Simulation summary

PBE predicts that BaFeZnAs2 (Pnma) has a magnetic moment of 0.0 μB per atom.
PBE gives a sheet of V2Se3S a magnetic moment of 0.2 μB per atom.
PBE predicts that NbFe6Ge6 (P6/mmm) (+3% shear strain between [1-100] and [0001]) has a magnetic moment of 0.9 μB per atom.
PBE predicts that TaMn2Si2 (Pbcm) has a magnetic moment of 0.0 μB per atom.
r²SCAN+rVV10 gives In2AuCoLi4 (R3m) a magnetic moment of 0.2 μB per atom.
LDA predicts that Ni2H (R-3m) has a magnetic moment of 0.1 μB per atom.
PBEsol predicts that CoZnO2 (R-3m) (started as C2/m) has a magnetic moment of 0.8 μB per atom.
BLYP gives CsCl-type MnHg a magnetic moment of 0.0 μB per atom.
optB88-vdW gives MoRuP (P-62m) (in the ZrMoP lattice) a magnetic moment of 0.1 μB per atom.
PBEsol predicts that Zn13Mn (C2/m) has a magnetic moment of 0.1 μB per atom.
r2SCAN predicts that Sn2FeMn5 (Amm2) (+2.4% biaxial strain in (010), no Poisson relaxation) has a magnetic moment of 2.4 μB per atom.
r2SCAN predicts that PtFeBO4 (Pnma) has a magnetic moment of 0.0 μB per atom.